At the r²SCAN ΔSCF on r²SCAN+rVV10 geometries level, a surface Ir atom (bonded to H and 9 Ir, and to B of the adsorbate; 1.1 Å below the adsorbate-free surface's top heavy atom) beside reacted B2H6 (split into B2H4 (on Ir and O) and 2 × H (on Ir)) on Ir(111) surface with a 1/4 ML (2×2) oxygen overlayer in fcc hollow sites (coverage 0.98 per nm²) (remark: its lab check passed, but had no case like this; other products may be lower) shows an Ir 4f7/2 binding energy (referenced to the Fermi level, calibrated to one measured line) of 60.50 eV, a ΔBE(Ir 4f7/2) vs. the substrate peak of -0.31 eV, an Ir 4f7/2 CLS in the initial-state approximation, relative to the substrate peak of -0.51 eV and a final-state contribution to the Ir 4f7/2 core-level shift relative to the substrate peak of 0.20 eV.